DFT results

Compound	Space group	Method	Debye temperature (elastic) [K]	observed
Mg4Hg2S3Se3	#156	PBEsol	211.6	-
zinc monoselenide (ZnSe)	-	PET-OMAD-S (machine-learned potential)	269.0	Debye temperature 275 K (low-temperature limit)